aqueous [Sb(C₆H₄O₇)(H₂O)₂]⁻ ion, roughly square pyramidal, singlet, ligand bound by 1 alcohol O and 2 carboxyl O; ligand, in any protonation state: citrate by ωB97M-V/SMD//B3LYP-D4 with no outer waters => intrinsic atomic orbital partial charge on antimony 1.66 e, net IAO charge of the citrate ligand -2.83 e, mean q_IAO per H₂O ligand 0.09 e, q_IAO(most positive H) 0.430 e